First-principles data

[r²SCAN] Hf8Cu5Pb2 [I4/mmm, No. 139]: formation energy = -0.11 eV/atom
[r2SCAN+rVV10] Cu5In17Se28 [P1, No. 1]: formation energy = -0.59 eV/atom
[r2SCAN+rVV10] Zr4Se3S5 [R3m]: formation energy = -1.70 eV/atom
[r²SCAN] MgAl2O4 [Pnma]: formation energy = -3.17 eV/atom [experiment: MgAl2O4 (spinel, Fd-3m): formation enthalpy -2300.3 kJ/mol (298 K, internally consistent dataset, optimised value)]
[HSEsol] Zn2(NH2)F3 [P2221, No. 17]: formation energy = -1.56 eV/atom
[r²SCAN] Rb2MgB2O5 [C2, No. 5]: formation energy = -2.51 eV/atom
[r2SCAN+rVV10] KBaPdTaO6 [F-43m, No. 216]: formation energy = -2.29 eV/atom
[PBEsol] Ca3MoO6 [R-3, No. 148]: formation energy = -2.79 eV/atom
[r²SCAN] Ti3MoN4 [Cmmm, No. 65]: formation energy = -1.53 eV/atom
[r2SCAN+rVV10] lead lutetium tantalate (Pb2LuTaO6) [Pnma, No. 62]: formation energy = -2.65 eV/atom
[r2SCANh] BaCa7Ta16O48 [Cm, No. 8], spin polarization neglected: formation energy = -3.22 eV/atom
[r2SCAN+U] La16Ni8O33 [P-4, No. 81]: formation energy = -3.00 eV/atom